## ScFePt6 (P4/mmm)
r2SCAN with spin–orbit coupling results
magnetocrystalline anisotropy energy per unit volume: -2.16 MJ/m³
E_MAE: -1.6 meV per magnetic atom
spin magnetisation: 0.48 T

## orthorhombic Rb2LiAsS4 (#70)
r2SCAN+rVV10 results
atomic volume: 27.9 Å3/atom

## monoclinic PaSn2Br8 (#12)
r2SCAN+rVV10 results
Sn–Br nearest-neighbor distance: 2.58 Å
Pa–Br nearest-neighbor distance: 2.78 Å

## monoclinic Na2CePmS4 (#10)
r2SCAN results
ΔE_f: -2.10 eV/atom

## orthorhombic Ca3AlAs3 (#62)
r2SCAN results
m_e*: 0.36 m0

## rhombohedral GdSiO (#166)
r2SCAN shifted to the HSE06 gap results
real part of the refractive index at 589 nm with the electric field perpendicular to c: 3.80
n (E ∥ c, λ = 589 nm): 3.02

## monoclinic LiSr2TcN4 (#11)
r2SCAN results
occupation n_4d per Tc atom: 4.6
DOS-weighted average of E − E_VBM over occupied Tc 4d states: -4.16 eV
occupation n_2p per N atom: 4.3
DOS-weighted average of E − E_VBM over occupied N 2p states: -2.01 eV

## tetragonal VNiRhPt (#119)
r2SCAN results
occupation n_5d per Pt atom: 8.9
occupied Pt 5d band center relative to the Fermi level: -4.26 eV

## hexagonal TiCo6As4 (#187)
r2SCAN results
titanium 3d density of states at the Fermi energy per eV per titanium atom: 1.07
cobalt 3d density of states at the Fermi energy per eV per cobalt atom: 0.45
arsenic 4s density of states at the Fermi energy per eV per arsenic atom: 0.013
arsenic 4p density of states at the Fermi energy per eV per arsenic atom: 0.12

## ZnAtO3(OH) (Cc)
r2SCAN results
O–H nearest-neighbor distance: 0.97 Å
At–O nearest-neighbor distance: 1.91 Å
Zn–O nearest-neighbor distance: 1.92 Å

## BiSeBr (P63mc)
r2SCAN+rVV10 results
m_e* (DOS): 0.45 m0
N_c at 300 K: 7.6e+18 per cm³
energy separation to the next conduction band: 0.08 eV
effective hole mass: 1.1 m0
effective hole mass for density of states calculations: 2.3 m0
effective density of states for holes at T = 300 K: 8.9e+19 per cm³

## triclinic BaCuHg2F8 (#2)
r2SCAN results
energy separation to the next valence band of the same spin: 0.01 eV